Simulation summary

At the B3LYP-D4/C-PCM level, the first transition state in the aqueous cleavage of the Hf-O bond of HfF3-OSi(OH)3 (a cluster model of a silicate of Hf) by HCl (3 further explicit waters, etchant at 1 mol/L, its parts already together, a path on which the metal first binds the new group; at this point: Hf-Cl forms) shows a Hf–O_LG distance (LG: leaving group) of 2.257 angstrom, an imaginary frequency magnitude of 74 cm^-1, a length of the forming Hf–Cl bond of 3.377 angstrom and an angle between the forming bond and the leaving-group bond of 76 °.
At the LAK ΔSCF on r²SCAN geometries level, an O atom (neighbours Ga at 1.81 Å (which has 4 O), Zn at 1.90 Å (5 O), In at 2.23 Å (6 O); 3.4 Å from the defect) at an O vacancy (charge 0; the missing O was bonded to 2 In and 1 Ga; nearest metals In at 1.7 Å, In at 2.3 Å, Ga at 2.4 Å, Ga at 3.1 Å and Zn at 3.5 Å) in amorphous In-Ga-Zn-O (In:Ga:Zn = 3:1:2) (remark: not checked against measurements; a learned potential made the glass; it may ionize in a larger cell) shows an O 1s XPS binding energy shift vs. the mean over O atoms in the defect-free film of -0.53 eV.
According to LAK on r²SCAN geometries, an O atom (bonded to 2 In, 1 Ga and 1 Zn; 2.78 Å from the defect) at an O vacancy holding one H (charge +1; as H on metal; the missing O was bonded to 1 In, 1 Ga and 1 Zn; nearest metals Zn at 1.8 Å, In at 2.0 Å, Ga at 2.8 Å, Zn at 3.0 Å and Zn at 3.3 Å) in low-density a-InGaZnO₄ (ρ = 5.24 g/cm³) (remark: such values missed their lab check; a learned potential made the glass; the structure isn't a minimum in HSE06) has a ¹⁷O quadrupolar coupling constant C_Q of 3.11 MHz.
According to HISS + one-dimensional multiphonon theory with HSE06 coupling, Ta on Hf's site in HfO2 (space group Pca21) (net spin 2 μB at charge -1 and 1 μB at charge -2) (remark: one charge is never the lowest (negative U); from an extrapolated curve; such values missed their lab check badly, and real capture can be far faster) has a σn(T = 300 K) for direct multiphonon capture of an electron at a defect of charge -1 of 5.7e-21 cm².
At the DFT (r2SCAN) level, H_i defect in amorphous In-Ga-Zn oxide, cation ratio In:Ga:Zn = 5:1:3 (mean over O sites bonded to 1 In + 1 Ga + 1 Zn) (remark: a learned potential made the glass; not checked against measurements) shows a ΔE relative to the O-site average, q = +1 of -0.08 eV.
At the hybrid DFT (HSE06) level, Si on Ti's site in Pb2ZrTiO6 (space group R3m) (remark: this charge state isn't settled) shows a minimum Si–O interatomic distance in charge state +4 of 1.64 angstrom, a displacement of Si from the lattice site in charge state +4 of 0.65 angstrom, a minimum Si–O interatomic distance in charge state +3 of 1.64 angstrom, a displacement of Si from the lattice site in charge state +3 of 0.66 angstrom, a minimum Si–O interatomic distance in charge state 0 of 1.79 angstrom and a displacement of Si from the lattice site in charge state 0 of 0.09 angstrom.
At the DFT-PBEsol level, Ru_3 cluster on Si(100)-(2×1) with F on both dimer atoms, one apiece (lowest form found, including any reaction with the surface) (remark: the same calculation in r2SCAN+rVV10 missed its lab check; an atom lies within the surface; it reacts with the surface, and a lower structure may well be missing) shows a −E_form per atom of the adsorbed cluster, relative to isolated adatoms (positive = stable) of 0.59 eV, an E_form per atom (vs. bulk metal) of 0.80 eV and an average binding energy per atom of the supported cluster, free-atom reference (positive = bound) of 6.97 eV.
At the r²SCAN+rVV10//rev-vdW-DF2 level, atomic Ti adsorbed on Si/Ti-terminated C54-TiSi2(131) (axes a < b < c) (remark: the same calculation in rev-vdW-DF2 missed its lab check) shows a formation energy with respect to Ti(s) of 0.21 eV.
According to r²SCAN+rVV10, the removal of one surface atom as AlF(g) on aluminum (110) surface, bare before adsorption, with 6.7 × 10¹⁴ F atoms/cm² adsorbed (0.90 nm² cell) (remark: not checked against measurements; a rebuilt layer, which a real surface needn't reach; an upper bound) has a ΔE_rem (minimum over sites found, any ligands supplied by the surface) of 2.75 eV.
According to r²SCAN on HSE06 geometries, Al on Si's site next to a vacancy of N in β-Si3N4 (space group P63/m) (charge -1, spin 1/2, on the N site with 3 Si at a mean 1.73 Å, about Cs symmetry, nucleus: Al with 3 N at 1.87 to 1.89 Å, part of the defect, 2.72 Å from the atom with the most spin) (remark: the isotropic part lacks core polarization) has an isotropic component of the aluminum-27 hyperfine interaction of -45.4 MHz and an axial part b of the aluminum-27 hyperfine interaction (A∥ = A_iso + 2b) of 6.73 MHz.
At the r²SCAN+rVV10 level, H₂O on the InP(100) 2×2 reconstruction, P-dimer terminated, one H per dimer (coverage 0.72 per nm², intact) shows a shortest nonbonded distance from O of the adsorbed species to In of the substrate surface of 3.18 angstrom and a largest change in oxygen-hydrogen bond length on adsorption of 0.005 angstrom.
According to transition-state theory on r²SCAN+rVV10, one CH4 molecule in glassy SiO₂ (at one cell's bottleneck, in a ring of 7 Si and 7 O atoms, centred 2.26 Å from the nearest atom of the undisturbed glass, closest contact H to O 2.13 Å) (remark: not checked against measurements; a learned potential made the glass; uncertain by an order of magnitude or more; a real film may be far more permeable) has a log10 permeability coefficient (mol m⁻¹ s⁻¹ Pa⁻¹) for that cell at 25 °C, dilute gas of -41.7, a log10 permeability coefficient (mol m⁻¹ s⁻¹ Pa⁻¹) for that cell at 200 °C, dilute gas of -32.0, a log10 permeability coefficient (mol m⁻¹ s⁻¹ Pa⁻¹) for that cell at 400 °C, dilute gas of -27.1 and a log10 permeability coefficient (mol m⁻¹ s⁻¹ Pa⁻¹) for that cell at 900 °C, dilute gas of -21.9.
At the r²SCAN on r²SCAN+rVV10 geometries level, an N atom (bonded to N, and to Ni of the surface) of intact adsorbed N2 on clean NiSi(010) (Pnma setting, b the shortest axis) (coverage 0.89 per nm²) (remark: the thin slab distorts; the surface is metastable, as it has a lower form) shows a ground-state q_Bader(N) of -0.34 e, a Bader charge on N in the core-hole state, including the charge of the hole of -0.81 e and an adsorbate Bader electron gain in the core-hole state (overstates charge transfer) of 0.94.
At the RPBE level, the Σ57 (227)[1-10] symmetric tilt grain boundary in fcc Cu (remark: not checked against measurements; a lower structure may exist) shows an interfacial work of separation of 2.20 J/m^2.
At the r²SCAN+rVV10//rev-vdW-DF2 level, orthorhombic P₂Zr (space group Pnma) (remark: not checked against measurements) shows a formation energy from the elements (from solid Zr and black phosphorus) of -1.1 eV per atom.
According to transition-state theory on rev-vdW-DF2//r²SCAN+rVV10, the etch step (*C)3SiF + HF(g) → (*C)2SiF2 + *CH (HF breaking the Si-C back bond) on 4H-SiC(0001), with one H on each top Si atom (0.98 nm² cell) (remark: r2SCAN+rVV10 missed its lab check on barriers; on the hexagonally stacked one of this polytype's two terraces) has a base-10 logarithm of the reaction rate in s⁻¹ per unoccupied site, starting from the gaseous reactant at 1 Torr and 25 °C of -35.4, a base-10 logarithm of the reaction rate in s⁻¹ per unoccupied site, starting from the gaseous reactant at 1 Torr and 250 °C of -19.2, a base-10 logarithm of the reaction rate in s⁻¹ per unoccupied site, starting from the gaseous reactant at 1 Torr and 600 °C of -10.5, a log base 10 of the per-second reaction rate constant of the adsorbed species at 25 °C of -29.6 and a log base 10 of the per-second reaction rate constant of the adsorbed species at 250 °C of -12.2.
At the hybrid DFT (HSE06) level, Asᵢ in sinoite (N₂OSi₂) (in the lowest form on its migration path) (remark: a rival form or path lies close; not checked against measurements) shows a lowest principal value of the defect elastic dipole, q = -1, Fermi energy at the valence-band maximum (expansion positive) of 2.1 eV, an intermediate principal value of the elastic dipole tensor (positive = expansive) for charge state -1, Fermi level at the VBM of 5.4 eV and a highest principal component of the elastic dipole tensor, P_max (charge state -1, Fermi level at the valence band maximum, positive for expansion of the host) of 27.4 eV.
According to r²SCAN+rVV10//rev-vdW-DF2, SiClN(C(CH3)(NCH3))(CH3) adsorbed on Si-terminated CoSi2(111) (remark: the same calculation in rev-vdW-DF2 missed its lab check) has a formation energy, gas references CH₄, NH₃, SiH₄, HCl and H₂ of 1.59 eV.
According to r²SCAN with HSE06 band edges, Hf_Mg in rutile F₂Mg (remark: an unsure finite-size correction; such peaks were too low in GaN) has an Eem (radiative h⁺ capture, initial charge +1) of 4.22 eV.
According to DFT-PBEsol, Hf₀.₅Zr₀.₅O₂ (Pca2₁) doped with Ge at 6.25% of the cation sublattice ((001) film at -3% biaxial strain, one quasi-random Hf15Zr15Ge2O64 cell, uniform polarization reversal through the tetragonal structure) (remark: the same calculation in r2SCAN+rVV10 missed its lab check; real films switch at far lower fields) has an intrinsic coercive field from max. dE/dP along the path, forward switching of 13.4 MV/cm and an Ec,int from the path's maximum slope, backward direction of 13.6 MV/cm.
According to rev-vdW-DF2, CH₂NH on W(110) has a nearest surface W distance from adsorbate C of 2.27 angstrom, a nearest surface W distance from adsorbate H of 2.08 angstrom, a nearest surface W distance from adsorbate N of 2.12 angstrom, a longest C-H bond length in the adsorbate of 1.16 angstrom, an intra-adsorbate C–N bond length of 1.47 angstrom and an intra-adsorbate N–H bond length of 1.02 angstrom.
At the r²SCAN on r²SCAN+rVV10 geometries level, the reaction Al-O + H2O → Al-OH + H-O of one molecule with one Al-O bond in glassy Zr₂Al₂O₇ (mean over 3 typical bonds) (remark: the same calculation in r2SCAN+rVV10 missed its lab check on reaction energies; a learned potential made the glass; the search is unsure in glasses with a metal; many such bonds gave no path; at some sites the attacked bond doesn't fully break) shows a ΔEr with respect to the isolated gas molecule and the empty glass host (exothermic if < 0) of 0.90 eV.
At the ωB97M-V/SMD//B3LYP-D4 level, Ge–Cl bond cleavage in Ge(OH)₃-Cl by H₃PO₄ in aqueous solution (3 further explicit waters, etchant at 1 mol/L, associative path) (remark: this method missed its lab check) shows an electronic energy of the product complex relative to the isolated reactants of -49.8 kJ mol⁻¹.
According to LAK on r²SCAN geometries, an O atom (bonded to 3 In at 2.03 to 2.20 Å) in amorphous In-Ga-Zn oxide (In:Ga:Zn = 4:1:1) (defect-free, quenched sample 3) (remark: such values missed their lab check; a learned potential made the glass) has a ¹⁷O quadrupolar coupling constant C_Q of 4.42 MHz.
At the r²SCAN + Boltzmann transport with a constant mean free path level, orthorhombic PtScSi (space group Pnma) (r2SCAN structure, axes b < a < c) (remark: this method missed its lab check; so anisotropic that a polycrystal's value can lie far from the mean) shows a nH(295 K) from the magnitude of the mean Hall coefficient of 2.05 ×10²² cm⁻³ and a μ_Hall/ℓ (T = 295 K, MFP ℓ in nm) of 1.72 cm²/(V s).
At the HSE06-D3//r²SCAN+rVV10 level, adsorbed B₂H₆ on hydroxylated alpha-Al₂O₃(0001), 15.3 bridging OH/nm² (coverage 0.73 per nm², intact) (remark: not checked against measurements) shows an electronic adsorption energy ΔE_ads, exothermic negative of -0.44 eV.
According to PBE0-D3(BJ)/SMD//B3LYP-D4 with no outer waters, the aqueous conversion of [Cu(NH3)(H2O)2]⁺ (distorted T-shaped, singlet) to [Cu(NH3)(H2O)3]⁺ (tetrahedral, singlet) (balanced by liquid water) (remark: not checked against measurements) has a standard free energy change ΔG° at 25 °C of 12.8 kJ mol⁻¹.
According to DD-PBE0, oxygen interstitial (O_i) in amorphous In-Ga oxide with In:Ga = 3:1 (at a site where it rests at charge 0 as a peroxide ion, with O bonded to Ga at 2.07 Å, In at 2.25 Å, In at 2.61 Å, and O bonded to In at 2.05 Å, In at 2.19 Å) (remark: a learned potential made the glass; not checked against measurements, and a related check on crystals missed; a single hole may be bound too weakly; one site in one model) has an Ec − ε(0/−1) of 0.67 eV, an Ec − ε(−1/−2) of 0.98 eV, an ε(0/−1) − Ev of 2.33 eV and an ε(−1/−2) − Ev of 2.02 eV.
According to optB88-vdW//r²SCAN+rVV10, bis(ethylcyclopentadienyl)ruthenium adsorbed on a full inhibitor layer of (dimethylamino)trimethylsilane (bound by SiMe3(NMe2) → SiC5H14N* + ½ H2; 1.9 per nm²) on bare ruthenium(0001) (1.57 nm² cell) (remark: not checked against measurements) has an energy of molecular adsorption, with negative values meaning bound of -0.82 eV.
At the DFT (r2SCAN) level, a Zn atom (bonded to 5 O; 2.59 Å from the defect) at interstitial H (charge +1; as a hydroxyl; nearest metals Zn at 2.5 Å, In at 2.6 Å, Zn at 2.6 Å, Zn at 2.6 Å and Zn at 2.6 Å) in amorphous In-Zn oxide (In:Zn = 1:3) (remark: not checked against measurements; a learned potential made the glass; without the cell's charged background, about 0.2 eV higher per unit of positive charge; with the core hole its sign may differ) shows a ΔEB(Zn 1s, initial state) with respect to the pristine-film Zn average of 0.02 eV and a Zn 1s binding energy shift without final-state effects, relative to the same atom in the absence of the defect of 0.09 eV.
At the RPBE//rev-vdW-DF2 level, the reaction Ti(N(CH3)2)2* + H* → Ti(N(CH3)2)* + HN(CH3)2* on N/Ti-terminated TiN(100) (remark: the saddle is only one stage's, and another may be higher; DFT didn't follow the whole path) shows a ΔE‡ from the separately adsorbed reactants of 1.43 eV.
According to r²SCAN+rVV10, free-standing GeO₂ in the rutile structure (P42/mnm, (001) slab, thickness = 13 cation layers) (bare) (remark: not checked against measurements) has a σ_surf along the 4.40 Å cell vector (tension-positive convention) of 5.02 N/m, a surface stress ⊥ 4.40 Å cell edge (+ tensile, − compressive) of 5.02 N/m and an abs. shear surface stress (along the 4.40 Å cell axis) of 7.05 N/m.